When NiPd3Ge4 (space group Pm, no. 6) (pressure: 10 GPa) is calculated with WC, the density of electronic states g(E) within roughly 0.2 eV on either side of the Fermi level is 0.258 states/eV per atom.

We ran DFT (r2SCAN) on ordered CdSe0.25Te0.75 (space group I-42m, no. 121) and found that its electron effective mass is 0.09 mₑ.

We ran DFT-PBEsol on eta-Sn4Au (space group Ccce, no. 68) (+1.6% isotropic strain within the (010) plane) (remark: doubtful) and found that its strain energy is 2.746 meV atom⁻¹.

We ran DFT-PBEsol on PdCo2RuSi8 (space group P4/mmm, no. 123) (remark: doubtful: it includes the strain energy of another functional's geometry) and found that its formation enthalpy is -0.5 eV atom⁻¹.